First-principles data

Within PBEsol+DMFT, hexagonal La₂Ni₂SbP in P6̄m2 is found to have a largest lasting moment of a d shell in the paramagnet of 0.051 μB and a largest instantaneous moment of a d shell of 0.999 μB.

Within PBEsol+DMFT, rhombohedral Ti₂In₂P in R3̄m is found to have a largest lasting moment of a d shell in the paramagnet of 0.138 μB, a largest instantaneous moment of a d shell of 1.650 μB and a mass enhancement of the quasiparticles of 1.178.

Within PBEsol+DMFT, the (010) surface of TiVO4 in P21/m (3.7 Å film) is found to have a largest lasting moment of a d shell in the paramagnet of 0.826 μB and a largest instantaneous moment of a d shell of 1.584 μB.

Within PBEsol+DMFT, a neutral W vacancy in W2MoCrN4 in P-6m2 (32-atom cell) is found to have a largest lasting moment of a d shell in the paramagnet of 0.819 μB and a largest instantaneous moment of a d shell of 2.091 μB.

Within PBEsol+DMFT, monoclinic NiAu₂ in C2/m is found to have a largest lasting moment of a d shell in the paramagnet of 0.394 μB, a largest instantaneous moment of a d shell of 1.014 μB and a mass enhancement of the quasiparticles of 2.365.

Within PBEsol+DMFT, orthorhombic In₂CrTeO₈ in Cmmm is found to have a largest lasting moment of a d shell in the paramagnet of 2.039 μB and a largest instantaneous moment of a d shell of 2.370 μB.

rhombohedral Co₃Cu in R3̄m was studied in PBEsol+DMFT, where its largest lasting moment of a d shell in the paramagnet equals 0.833 μB, its largest instantaneous moment of a d shell equals 1.628 μB and its mass enhancement of the quasiparticles equals 2.302.

Within PBEsol+DMFT, the (101̄0) trigonal Mn₂Ga₂Ge surface in P3̄m1 (10.6 Å slab) is found to have a largest lasting moment of a d shell in the paramagnet of 3.262 μB and a largest instantaneous moment of a d shell of 3.449 μB.